DFT results

formula, symmetry, theory, result
monoclinic WSe2, #12, r2SCAN+rVV10, mean net atomic charge of W from Bader analysis 1.14 e; mean net atomic charge of Se from Bader analysis -0.57 e
orthorhombic Cu5PS4Cl2, #38, DFT-HSE06, calculated band-gap energy 2.61 eV
KPbHF6, P1, DFT-r2SCAN, hole mass along an axis tilted 8° from [110] 8.8 m₀; hole mass along an axis tilted 7° from [1−10] 23 m₀; m* of holes at 9° from the normal to (001) 38 m₀
trigonal Rb3Np2PuTe6, #162, r2SCAN+rVV10, largest spin magnetic moment in an atom-centered sphere 5.00 μB
monoclinic Rb2ReBr4F2, #12, r2SCAN+rVV10, magnitude of e²qQ/h at the Re site 1129 MHz; frequency of the uppermost Re NQR line 339 MHz; EFG Vzz (Br) 30.5 ×10²¹ V/m²; (Vxx − Vyy)/Vzz at the Br site 0.03; magnitude of e²qQ/h at the Br site 228 MHz; frequency of the uppermost Br NQR line 114 MHz
trigonal BaBiSbO6, #163, DFT-r2SCAN, magnitude of e²qQ/h at the Bi site 122 MHz; frequency of the uppermost Bi NQR line 20.3 MHz; EFG Vzz (Sb) 2.45 ×10²¹ V/m²; (Vxx − Vyy)/Vzz at the Sb site 0.00; magnitude of e²qQ/h at the Sb site 32.2 MHz; frequency of the uppermost Sb NQR line 9.66 MHz
orthorhombic CsGd2CuSeS3, #63, r2SCAN+rVV10, calculated smallest direct gap 1.35 eV
orthorhombic C11H12Cl2N2S2, #43, r2SCAN+rVV10, "C 2p orbital occupancy per atom 2.8; carbon 2p band centre (filled states only, valence band top at zero) -5.35 eV; H 1s orbital occupancy per atom 0.6; hydrogen 1s band centre (filled states only, valence band top at zero) -6.37 eV; N 2p orbital occupancy per atom 3.4; nitrogen 2p band centre (filled states only, valence band top at zero) -6.85 eV"
BiCdSe2Br, Pnma, r2SCAN+rVV10, "selenium 4p band centre (filled states only, valence band top at zero) -1.98 eV; Br 4p orbital occupancy per atom 5.6; bromine 4p band centre (filled states only, valence band top at zero) -2.17 eV"
tetragonal MgPd5Ga2, #139, DFT-r2SCAN, atomic volume 14.8 A^3/atom
tetragonal FeIrPd, #129, DFT-r2SCAN, modulus of rigidity 95.8 GPa; Young's modulus (Y) 251 GPa; lateral contraction ratio ν 0.31; density 14.1 g/cm^3; hydrostatic bulk modulus 220 GPa; universal anisotropy index (5G_V/GR + KV/KR − 6) 0.67
Sc3Zr2NbN6, C2/m, DFT-r2SCAN, EFG Vzz (Zr) -1.32 ×10²¹ V/m²; (Vxx − Vyy)/Vzz at the Zr site 0.08; magnitude of e²qQ/h at the Zr site 5.61 MHz; frequency of the uppermost Zr NQR line 1.68 MHz; EFG Vzz (Nb) -1.22 ×10²¹ V/m²; (Vxx − Vyy)/Vzz at the Nb site 0.59
LuHPo, P-6m2, DFT-r2SCAN, atomic volume 19.6 A^3/atom
orthorhombic EuHfS3, #62, DFT-r2SCAN, atomic volume 22.6 A^3/atom
cubic Pd3Cu, #221, DFT-r2SCAN, atomic volume 14.1 A^3/atom
monoclinic Cs2Rb2PuO6, #12, DFT-HSE06, calculated band-gap energy 2.59 eV
orthorhombic LiLa4NiO8, #65, r2SCAN+U shifted to the HSE06 gap, zero-frequency electronic refractive index 2.13; high-frequency dielectric constant 4.53; n at 589 nm 2.18; static electronic birefringence 0.019; Δn at 589 nm 0.014; V-number 28
monoclinic RbPdPuS3, #11, r2SCAN+rVV10, heat of formation -1.38 eV per atom
hexagonal Ti3IrPtIn3, #174, DFT-r2SCAN, mean-field critical temperature 126 K; ΘCW 107 K; magnon bandwidth 274 meV
W2BeB, Amm2, DFT-r2SCAN, Drude plasma energy ħΩ_p 6.06 eV; RMS Fermi velocity 6.30 ×10⁵ m/s; interconnect figure of merit ρλ 9.19 ×10⁻¹⁶ Ω m²; plasma frequency along the direction where it is lowest 5.34 eV; max. plasma freq. 6.66 eV; product of bulk resistivity and mean free path (ρ0λ) along the optimal axis 7.69 ×10⁻¹⁶ Ω m²
orthorhombic La3Au2Zn9, #71, DFT-r2SCAN, heat of formation -0.44 eV per atom
tetragonal Sc2Cr3Si4, #92, DFT-r2SCAN, largest spin magnetic moment in an atom-centered sphere 2.23 μB; average spin splitting in the highest 1 eV of occupied states 0.026 eV; average spin splitting in the lowest 1 eV of unoccupied states 0.027 eV; maximum spin polarisation of the current 34 %
YCr3(BO3)4, R32, r2SCAN+U, "O 2p orbital occupancy per atom 5.0; oxygen 2p band centre (filled states only, valence band top at zero) -3.94 eV"
monoclinic CuSnSbSe3, #11, r2SCAN+rVV10, electron density-of-states effective mass 0.95 m₀; effective density of states in the conduction band at room temperature 2.3e+19 cm⁻³; gap to the next-higher conduction band 0.00 eV; effective mass of holes 0.31 m₀; valence band DOS mass 1.2 m₀; effective density of states for holes at room temperature 3.2e+19 cm⁻³